{"formula": "Pd2AgSb", "sg": "Fm-3m", "case": "(110) surface, 6.8 Å film", "xc": "HSE", "work function φ [eV]": 4.7}